crystal & space group & case & functional & remark & result \\
\hline
orthorhombic YMgInS$_{4}$ & Imma & F on the S site (FS), site 8i at 0.24 0.25 0.01, in the growth that favours it most & r2SCAN with HSE06 band edges & - & energy of defect formation with the Fermi level at the gap centre 0.16 eV \\
tetragonal RbCu$_{4}$Se$_{3}$ & P4/mmm & - & r2SCAN meta-GGA & - & E$_{f}$ -0.45 eV per atom \\
TaON & C2/m & C on N's site, site 4i at 0.26 0 0.15 & r2SCAN with HSE06 band edges & further charges may be stable & trap level E$_{t}$ − E$_{v}$ (3+/1-) 1.46 eV; trap depth E$_{c}$ − E$_{t}$ (3+/1-) 1.91 eV \\
tetragonal AgCuHgSiSe$_{4}$ & I$\bar{4}$ & Ag-on-Hg antisite defect (AgHg) & r2SCAN with HSE06 band edges & - & number of singly occupied orbitals in the 0 charge state 1; number of singly occupied orbitals in the -1 charge state 0.00 \\
γ-manganese tetraphosphide & - & - & r2SCAN with HSE06 band edges & - & p-type doping limit above the VBM -0.47 eV; n-type doping limit (E$_{CBM}$ − E$_{F}$) -0.32 eV \\
orthorhombic Sr$_{3}$CuFe$_{2}$O$_{8}$ & Pmmm & (001) surface, top layer half a plane of CuO, then O & r2SCAN meta-GGA & - & local magnetic moment of the topmost Fe atoms 3.05 μB \\
rhombohedral CsTmS$_{2}$ & R$\bar{3}$m & Cs monovacancy (VCs) & r2SCAN+rVV10 with HSE06 band edges & further charges may be stable & no-phonon line energy for electron trapping by the defect in charge state 0 2.64 eV; Franck–Condon relaxation energy on electron trapping by the 0 charge state 0.55 eV; mean energy of the phonons coupled to electron capture by a center of charge 0 24 meV; Huang–Rhys factor (lower bound) for electron capture in the 0 charge state 23.2; classical barrier height E$_{b}$ for radiationless electron capture at defect charge 0 1.99 eV; emission peak energy for radiative electron capture in charge state 0 2.09 eV \\
tetragonal silver indium selenide & - & Se-on-In antisite defect (SeIn), in the growth that favours it most & r2SCAN+rVV10 with HSE06 band edges & - & energy of defect formation with the Fermi level at the gap centre 1.63 eV \\
orthorhombic Li$_{2}$Tm$_{3}$Ge$_{3}$ & Cmcm & (130) surface, top layer 2 Li, then Tm$_{2}$Ge$_{2}$ & r2SCAN meta-GGA & - & γ$_{surf}$ 1.01 J/m^2 \\
AgBiZrS4 & Imma & (010) surface, ending in half a plane of Bi over S, from the bulk band edges & HSE06 hybrid DFT & - & E$_{vac}$ − E$_{CBM}$ 3.94 eV \\
diamond cubic silicon & Fd$\bar{3}$m & defect pair of an Al substitutional and the O interstitial (Al$_{\mathrm{Si}}$–O$_{\mathrm{i}}$) & HSE06 hybrid DFT & - & metastable trap level E$_{t}$ − E$_{v}$ (1+/0) 0.31 eV; metastable trap depth E$_{c}$ − E$_{t}$ (1+/0) 0.84 eV; metastable trap level E$_{t}$ − E$_{v}$ (0/1-) 0.19 eV; metastable trap depth E$_{c}$ − E$_{t}$ (0/1-) 0.95 eV \\
orthorhombic BaYAgSe$_{3}$ & Cmcm & H interstitial (H$_{\mathrm{i}}$) & r2SCAN+rVV10 with HSE06 band edges & - & trap level E$_{t}$ − E$_{v}$ (1+/1-) 1.22 eV; trap depth E$_{c}$ − E$_{t}$ (1+/1-) 0.86 eV \\
4H-silicon carbide & - & Ba on the Si site (BaSi), site 2a at 0 0 0, in the growth that favours it most & r2SCAN with HSE06 band edges & - & ΔE$_{f}$(q = +2) with the Fermi energy at the VBM 7.57 eV; ΔE$_{f}$(q = +1) with the Fermi energy at the VBM 8.34 eV; ΔE$_{f}$(q = 0) with the Fermi energy at the VBM 9.55 eV; ΔE$_{f}$(q = -1) with the Fermi energy at the VBM 11.20 eV; ΔE$_{f}$(q = -2) with the Fermi energy at the VBM 13.25 eV \\
rhombohedral Ba$_{3}$YMnS$_{6}$ & R$\bar{3}$c & (01$\bar{1}$2) surface, top layer half a plane of S, then Ba & r2SCAN+rVV10 & - & work function 3.99 eV \\
monoclinic hafnia & P2$_{1}$/c & defect pair of La on the Hf site and Sc on the Hf site (LaHf–ScHf) & HSE06 hybrid DFT & the host may rearrange around La_Hf–Sc_Hf(0) & total magnetic moment in charge state 0 0 μB \\
triclinic ordered CuIn$_{0.5}$Al$_{0.5}$Se$_{1.5}$S$_{0.5}$ & P1 & (010) surface, top layer Cu, then Se, from the bulk band edges & r2SCAN meta-GGA & - & E$_{vac}$ − E$_{CBM}$ 4.41 eV \\